formula	symmetry	case	theory	remark	result
Pt2Al3	P-3m1	free-standing (10-10) nanofilm (thickness 0.44 nm), 4-layer slab, Al-terminated on both sides	PBEsol on rescaled r2SCAN geometries	this method missed its lab check on elements' work functions	work function 4.08 eV
F-covered NiAl(100) surface with Al termination (atomic F adlayer)	-	A = 1.0 nm²	rev-vdW-DF2	the surface itself rearranges	work function (14.1 per nm²) 6.00 eV; mean Bader charge per adsorbate (14.1 per nm²) -0.90 e
Cu3Al	Pmmn	free-standing 0.63 nm diameter [100] nanowire, with the a axis shorter than b, 11 atoms per repeat, as Al3Cu8	PBEsol on rescaled r2SCAN geometries	this method missed its lab check on elements' work functions	work function 4.03 eV
Ru	P63/mmc	free-standing 2.99 nm thick (0001) film, 14 atomic layers, with 7.9 H atoms/nm² adsorbed in an ordered layer on the top face	r2SCAN	this method missed its lab check on elements' work functions	work function (mean of the top and bottom faces) 5.04 eV
Ag(100) surface carrying 0.8 adsorbed fluorine atoms per nm², with no termination before adsorption	-	cell area 1.33 nm²	r2SCAN+rVV10	this method missed its lab check on level shifts	work function 4.47 eV; change in work function from the unmodified surface 0.19 eV
Pd2Al3	P-3m1	free-standing (11-20) nanofilm (thickness 0.21 nm), number of atomic layers N = 1	r2SCAN	this method missed its lab check on elements' work functions	work function 4.47 eV